Task: estimate the PET-OMat-S (machine-learned potential) result for Fe2OsB3 in R32.
Answer: E<sub>f</sub> -0.17 eV per atom